Task: estimate the HSE06+D3(BJ) result for InGa<sub>3</sub>Sb<sub>4</sub> (P-43m) (remark: doubtful: it includes the strain energy of another functional's geometry).
Answer: energy of mixing ΔE<sub>mix</sub> (reference states: InSb and GaSb, both in space group F-43m) 14.76 meV/atom

Task: estimate the PBE+D3 result for CuAu-ordered InGaSb<sub>2</sub> (P-4m2) (remark: doubtful: it includes the strain energy of another functional's geometry).
Answer: energy of mixing ΔE<sub>mix</sub> (reference states: InSb and GaSb, both in space group F-43m) 14.40 meV/atom

Q: What does DFT (PBE) give for In<sub>3</sub>GaSb<sub>4</sub> (P-43m)?
A: The energy of mixing ΔE<sub>mix</sub> (reference states: InSb and GaSb, both in space group F-43m) is 10.33 meV/atom.